Computed values

PBEsol run on NiCo2Ir12 in #87 finished: cell volume per atom = 13.4 Å3/atom
PBEsol run on BiIn3Au3Sb2 in #156 finished: cell volume per atom = 25.0 Å3/atom
OFR2 run on Al3Ni2Pt in #123 finished: density of electronic states g(E) within roughly 0.4 eV on either side of the Fermi level = 0.404 states/eV per atom
HISS run on Co2CaSiP in #107, Ru incorporated on the Co sublattice (Ru_Co), substitution level 1/10 finished: density of electronic states g(E) within roughly 0.4 eV on either side of the Fermi level = 0.206 states/eV per atom
r²SCAN run on TaRb3Se2Po2 (110) surface in #42, 21.2-Å-thick slab finished: electron affinity = 3.19 eV
HISS run on Al6Cu5Rh (010) surface in #65, 6.3-Å-thick slab finished: calculated band gap = 0.00 eV
r²SCAN run on CdK2CsF5 in #71, neutral F-site vacancy (V_F) (next to 2 Cd), 36-atom supercell finished: maximum displacement of a host atom from its unrelaxed position = 0.216 angstrom
MACE-MPA-0 (machine-learned potential) run on MnGa2O4 (manganese gallium oxide) in #227 (remark: not the ground state) finished: bulk modulus B_0 = 161 GPa
MS2 run on SnCaSeS in #119 (remark: doubtful: it includes the strain energy of another functional's geometry) finished: mixing energy relative to CaSnS2 and CaSnSe2 in the P4/mmm structure = 8.439 meV/atom
MS-PBEl run on In2Cu2SiS6 in #9, neutral In-site vacancy (V_In) (site 1 of 2), 44-atom supercell, referenced to the pure elements (remark: doubtful: it includes the strain energy of another functional's geometry) finished: energy of formation = 2.42 eV
r2SCAN+D4+SOC run on ordered Mg0.25Cd0.75S0.25Te0.75 in #156 finished: harmonic average of the effective mass of holes over crystal directions = 0.254 m_0
rev-vdW-DF2 run on Al3PtY4 in #25, Ga incorporated on the Pt sublattice (Ga_Pt), substitution level 1/4 finished: density of electronic states g(E) within roughly 0.4 eV on either side of the Fermi level = 0.902 states/eV per atom
HSE06 run on CaInF6 in Fm-3m, (001) surface, 8.6 Å film finished: density of electronic states g(E) within roughly 0.2 eV on either side of the Fermi level = 1.874 states/eV per atom
r2SCAN+rVV10 run on Pd12FeTi3 in #187, neutral B interstitial (B_i), 48-atom supercell, referenced to the pure elements finished: energy of formation = 0.46 eV
PBEsol run on Sc2LuRb3Po6 in #12 (remark: doubtful: it relaxed to a cell whose proportions differ from the given one's by over 8%) finished: effective mass of electrons = 0.55 m_0
MACE-MPA-0 (machine-learned potential) run on In2Co (101) surface in #140, 10.5-Å-thick slab (remark: doubtful: the cells may differ in a second way, such as a distortion that only some of them made, so their differences needn't come from the stated change) finished: surface energy σ = 0.89 J/m^2
r²SCAN run on TaMo2 in P4/mmm, neutral Mo vacancy (next to 10 Mo and 4 Ta), 24-atom cell finished: average outward relaxation of the first-neighbor shell around the defect = -0.017 angstrom, maximum displacement of a host atom from its unrelaxed position = 0.061 angstrom
PBEsol run on Fe5Mn2 in #2 finished: cell volume per atom = 10.7 Å3/atom
PBEsol run on Al2Pt3Sc (10-10) surface in #194, 11.1-Å-thick slab finished: density of electronic states g(E) within roughly 0.2 eV on either side of the Fermi level = 0.542 states/eV per atom
PBEsol run on Sc6NiGa5 in Cmmm (remark: without LO-TO splitting) finished: highest phonon wavenumber at q = 0 (without LO–TO splitting) = 277 1/cm
HSE06 run on Co4Ir3 (001) surface in #2, 11.6-Å-thick slab finished: calculated band gap = 0.00 eV
HSEsol run on InSbSe3, neutral Se-site vacancy (V_Se) (next to 1 In and 2 Sb) in a sheet, 20-atom supercell finished: electron affinity = 4.70 eV
BEEF-vdW run on A15 PdV3, Cd incorporated on the vanadium sublattice (Cd_V), substitution level 1/24 finished: density of electronic states g(E) within roughly 0.4 eV on either side of the Fermi level = 1.264 states/eV per atom
LDA run on LaRhGa3 in I4mm (remark: doubtful: it includes the strain energy of another functional's geometry) finished: ΔH_f = -0.71 eV/atom
PBEsol run on In2PAs in Cm, (010) surface, 8.5 Å film finished: ionization potential = 5.08 eV
PET-OMAD-S (machine-learned potential) run on TiMo3S2Se6 in P3m1, neutral S vacancy (site 1 of 2), 48-atom cell, from the pure elements (remark: doubtful: it includes the strain energy of another functional's geometry) finished: energy of formation = 3.39 eV
HSE06 run on Rb4HfTe4 in I-42m, (110) surface, 10.5 Å film finished: calculated band gap = 2.91 eV
r²SCAN run on CuTiSb in #139, neutral Cu-site vacancy (V_Cu), 30-atom supercell finished: average outward relaxation of the first-neighbor shell around the defect = 0.004 angstrom, maximum displacement of a host atom from its unrelaxed position = 0.111 angstrom
PET-OMat-S (machine-learned potential) run on ZrNbFe2AsP in Pmn21 finished: bulk modulus B_0 = 201 GPa
PBEsol run on Fe3Ni3Pt in I4mm finished: density of electronic states g(E) within roughly 0.4 eV on either side of the Fermi level = 1.057 states/eV per atom, spin polarization around the Fermi energy = -46.19 %, maximum site-projected spin moment = 2.813 μB
r²SCAN run on ordered Ge0.875Si0.125 in #6, neutral Ge-site vacancy (V_Ge) (site 4 of 14), Si-rich limit, 32-atom supercell (remark: doubtful) finished: energy of formation = 2.58 eV
PBEsol run on ordered Rb2MgI0.5Cl0.5Br3 in #12 finished: cell volume per atom = 34.3 Å3/atom